Simulation summary

Mg2PbSb4Si (I-4), -1.6% (001) biaxial strain | r²SCAN | lowest zone-centre optic mode frequency (negative when imaginary): 40.54 cm⁻¹